Simulation summary

r2SCAN predicts that an In atom (neighbours O at 2.06, 2.15, 2.15, 2.15 and 2.23 Å; nearest metal Zn at 3.01 Å; 2.72 Å from the defect) at interstitial H (charge 0; as H on metal; nearest metals Zn at 1.8 Å, In at 2.1 Å, In at 2.7 Å, Ga at 3.2 Å and In at 3.5 Å) in amorphous InGaZnO4 (cooled at 270 K/ps) (remark: a learned potential made the glass; the structure isn't a minimum in HSE06; this method's Ga and In couplings were 30 to 70% too small in two measured radicals; the isotropic part lacks core polarization; this form is never the stable one in HSE06) has an isotropic ¹¹⁵In hyperfine coupling of -58.4 MHz, a principal ¹¹⁵In hyperfine value (smallest in size) of -56.9 MHz, a principal ¹¹⁵In hyperfine value (middle in size) of -57.8 MHz and a principal ¹¹⁵In hyperfine value (largest in size) of -60.6 MHz.
LAK on r2SCAN geometries predicts that an In atom (neighbours O at 2.08, 2.14, 2.17, 2.17 and 2.23 Å; nearest metal Ga at 3.14 Å; 4.77 Å from the defect) at an O vacancy holding one H (charge 0; as H on metal; the missing O was bonded to 2 Ga; nearest metals Ga at 1.6 Å, Ga at 1.9 Å, Ga at 2.6 Å, In at 3.2 Å and Ga at 3.5 Å) in amorphous In-Ga oxide (In:Ga = 1:2) (remark: not checked against measurements; a learned potential made the glass; it may ionize in a larger cell; the isotropic part lacks core polarization; this form is never the stable one in HSE06) has an isotropic ¹¹⁵In hyperfine coupling of 79.1 MHz, a principal ¹¹⁵In hyperfine value (smallest in size) of 77.4 MHz, a principal ¹¹⁵In hyperfine value (middle in size) of 77.7 MHz and a principal ¹¹⁵In hyperfine value (largest in size) of 82.3 MHz.
HSE06 on r2SCAN geometries predicts that an In atom (neighbours O at 2.03, 2.11, 2.21 and 2.62 Å; nearest metal Ga at 3.37 Å; 1.85 Å from the defect) with the most spin in its sphere at an O vacancy (charge +1; the missing O was bonded to 2 In and 1 Ga; nearest metals In at 1.8 Å, In at 2.1 Å, Ga at 2.3 Å, In at 3.0 Å and Ga at 3.4 Å) in amorphous In-Ga-Zn oxide (In:Ga:Zn = 3:2:1) (remark: not checked against measurements; a learned potential made the glass; it may ionize in a larger cell; this method's Ga and In couplings were 30 to 70% too small in two measured radicals; the isotropic part lacks core polarization; this form is never the stable one in HSE06) has an isotropic ¹¹⁵In hyperfine coupling of 4702 MHz, a principal ¹¹⁵In hyperfine value (smallest in size) of 4608 MHz, a principal ¹¹⁵In hyperfine value (middle in size) of 4613 MHz and a principal ¹¹⁵In hyperfine value (largest in size) of 4885 MHz.
r2SCAN gives an In atom (neighbours O at 2.10, 2.13, 2.17, 2.20 and 2.22 Å; nearest metal Zn at 2.99 Å; 2.16 Å from the defect) at an O vacancy holding one H (charge 0; as H on metal; the missing O was bonded to 1 In and 3 Zn; nearest metals Zn at 1.9 Å, Zn at 2.0 Å, In at 2.2 Å, Zn at 2.2 Å and Zn at 3.1 Å) in amorphous In-Ga-Zn oxide (In:Ga:Zn = 5:1:6) (remark: not checked against measurements; a learned potential made the glass; it may ionize in a larger cell; this method's Ga and In couplings were 30 to 70% too small in two measured radicals; the isotropic part lacks core polarization; this form is never the stable one in HSE06) an isotropic ¹¹⁵In hyperfine coupling of 161 MHz, a principal ¹¹⁵In hyperfine value (smallest in size) of 155 MHz, a principal ¹¹⁵In hyperfine value (middle in size) of 157 MHz and a principal ¹¹⁵In hyperfine value (largest in size) of 171 MHz.
r2SCAN predicts that an In atom (neighbours O at 2.14, 2.17, 2.19, 2.19 and 2.20 Å; nearest metal Zn at 3.10 Å; 1.94 Å from the defect) at an O vacancy (charge +1; the missing O was bonded to 1 In, 2 Ga and 1 Zn; nearest metals Ga at 1.8 Å, In at 1.9 Å, Ga at 2.5 Å, Zn at 2.6 Å and Ga at 3.8 Å) in amorphous In-Ga-Zn-O (In:Ga:Zn = 1:2:1) (remark: not checked against measurements; a learned potential made the glass; this method's Ga and In couplings were 30 to 70% too small in two measured radicals; the isotropic part lacks core polarization; this form is never the stable one in HSE06) has an isotropic ¹¹⁵In hyperfine coupling of 980 MHz, a principal ¹¹⁵In hyperfine value (smallest in size) of 938 MHz, a principal ¹¹⁵In hyperfine value (middle in size) of 941 MHz and a principal ¹¹⁵In hyperfine value (largest in size) of 1062 MHz.
LAK on r2SCAN geometries predicts that an In atom (neighbours O at 2.14, 2.15, 2.17, 2.17 and 2.41 Å; nearest metal Ga at 3.15 Å; 2.27 Å from the defect) at an O vacancy (charge +1; the missing O was bonded to 3 In and 1 Zn; nearest metals In at 2.1 Å, Zn at 2.2 Å, In at 2.3 Å, In at 2.5 Å and Ga at 3.3 Å) in amorphous In-Ga-Zn-O (In:Ga:Zn = 2:1:1) (remark: not checked against measurements; a learned potential made the glass; it may ionize in a larger cell; the isotropic part lacks core polarization; this form is never the stable one in HSE06) has an isotropic ¹¹⁵In hyperfine coupling of 1193 MHz, a principal ¹¹⁵In hyperfine value (smallest in size) of 1166 MHz, a principal ¹¹⁵In hyperfine value (middle in size) of 1168 MHz and a principal ¹¹⁵In hyperfine value (largest in size) of 1245 MHz.
LAK on r2SCAN geometries gives an In atom (neighbours O at 2.08, 2.13, 2.15, 2.24 and 2.26 Å; nearest metal Zn at 3.05 Å; 5.62 Å from the defect) at an O vacancy (charge +1; the missing O was bonded to 2 In and 2 Zn; nearest metals In at 2.0 Å, Zn at 2.2 Å, Zn at 2.6 Å, In at 3.2 Å and In at 3.5 Å) in amorphous In-Ga-Zn-O (In:Ga:Zn = 4:2:3) (remark: not checked against measurements; a learned potential made the glass; it may ionize in a larger cell; the isotropic part lacks core polarization; this form is never the stable one in HSE06) an isotropic ¹¹⁵In hyperfine coupling of 320 MHz, a principal ¹¹⁵In hyperfine value (smallest in size) of 307 MHz, a principal ¹¹⁵In hyperfine value (middle in size) of 309 MHz and a principal ¹¹⁵In hyperfine value (largest in size) of 343 MHz.
HSE06 on r2SCAN geometries predicts that an In atom (neighbours O at 2.06, 2.16, 2.17, 2.26, 2.32 and 2.55 Å; nearest metal Zn at 3.23 Å; 5.55 Å from the defect) at an O vacancy (charge +1; the missing O was bonded to 1 In, 1 Ga and 1 Zn; nearest metals In at 2.1 Å, Zn at 2.2 Å, Ga at 2.5 Å, Zn at 3.4 Å and Zn at 3.5 Å) in amorphous In-Ga-Zn-O (In:Ga:Zn = 2:1:2) (remark: not checked against measurements; a learned potential made the glass; it may ionize in a larger cell; this method's Ga and In couplings were 30 to 70% too small in two measured radicals; the isotropic part lacks core polarization; this form is never the stable one in HSE06) has an isotropic ¹¹⁵In hyperfine coupling of 106 MHz, a principal ¹¹⁵In hyperfine value (smallest in size) of 104 MHz, a principal ¹¹⁵In hyperfine value (middle in size) of 104 MHz and a principal ¹¹⁵In hyperfine value (largest in size) of 110 MHz.
HSE06 on r2SCAN geometries predicts that an In atom (neighbours O at 2.06, 2.08, 2.11 and 2.39 Å; nearest metal Ga at 2.97 Å; 5.2 Å from the defect) at an O vacancy holding one H (charge 0; as H on metal; the missing O was bonded to 3 Ga; nearest metals Ga at 1.8 Å, Ga at 1.8 Å, Ga at 2.4 Å, Ga at 3.4 Å and Ga at 3.5 Å) in amorphous oxide of In and Ga in the atomic ratio 1:5 (remark: not checked against measurements; a learned potential made the glass; this method's Ga and In couplings were 30 to 70% too small in two measured radicals; the isotropic part lacks core polarization; this form is never the stable one in HSE06) has an isotropic ¹¹⁵In hyperfine coupling of 1829 MHz, a principal ¹¹⁵In hyperfine value (smallest in size) of 1758 MHz, a principal ¹¹⁵In hyperfine value (middle in size) of 1768 MHz and a principal ¹¹⁵In hyperfine value (largest in size) of 1962 MHz.
r2SCAN predicts that an In atom (neighbours O at 2.08, 2.11, 2.12, 2.13 and 2.20 Å; nearest metal Zn at 3.06 Å; 3.22 Å from the defect) at an O vacancy (charge +1; the missing O was bonded to 1 In and 2 Ga; nearest metals Ga at 1.9 Å, In at 2.6 Å, Ga at 2.8 Å, In at 3.2 Å and Ga at 3.5 Å) in amorphous In-Ga-Zn oxide (In:Ga:Zn = 2:3:1) (remark: not checked against measurements; a learned potential made the glass; it may ionize in a larger cell; this method's Ga and In couplings were 30 to 70% too small in two measured radicals; the isotropic part lacks core polarization; this form is never the stable one in HSE06) has an isotropic ¹¹⁵In hyperfine coupling of 144 MHz, a principal ¹¹⁵In hyperfine value (smallest in size) of 144 MHz, a principal ¹¹⁵In hyperfine value (middle in size) of 144 MHz and a principal ¹¹⁵In hyperfine value (largest in size) of 145 MHz.
r2SCAN gives an In atom (neighbours O at 2.06, 2.07, 2.14, 2.16 and 2.34 Å; nearest metal In at 3.34 Å; 3.65 Å from the defect) at an O vacancy holding one H (charge 0; as H on metal; the missing O was bonded to 2 Ga and 1 Zn; nearest metals Ga at 1.7 Å, Zn at 1.9 Å, Ga at 1.9 Å, Ga at 2.9 Å and Zn at 3.5 Å) in amorphous In-Ga-Zn oxide (In:Ga:Zn = 1:3:2) (remark: not checked against measurements; a learned potential made the glass; this method's Ga and In couplings were 30 to 70% too small in two measured radicals; the isotropic part lacks core polarization; this form is never the stable one in HSE06) an isotropic ¹¹⁵In hyperfine coupling of 50.8 MHz, a principal ¹¹⁵In hyperfine value (smallest in size) of 49.5 MHz, a principal ¹¹⁵In hyperfine value (middle in size) of 49.9 MHz and a principal ¹¹⁵In hyperfine value (largest in size) of 53.0 MHz.
HSE06 on r2SCAN geometries predicts that an In atom (neighbours O at 2.10, 2.12, 2.23, 2.23, 2.24, 2.40 and 2.60 Å; nearest metal Ga at 3.00 Å; 4.77 Å from the defect) at an O vacancy (charge +1; the missing O was bonded to 3 In and 1 Ga; nearest metals Ga at 2.1 Å, In at 2.1 Å, In at 2.3 Å, In at 2.5 Å and Ga at 3.3 Å) in amorphous oxide of In and Ga in the atomic ratio 1:1 (remark: not checked against measurements; a learned potential made the glass; this method's Ga and In couplings were 30 to 70% too small in two measured radicals; the isotropic part lacks core polarization; this form is never the stable one in HSE06) has an isotropic ¹¹⁵In hyperfine coupling of 122 MHz, a principal ¹¹⁵In hyperfine value (smallest in size) of 119 MHz, a principal ¹¹⁵In hyperfine value (middle in size) of 119 MHz and a principal ¹¹⁵In hyperfine value (largest in size) of 127 MHz.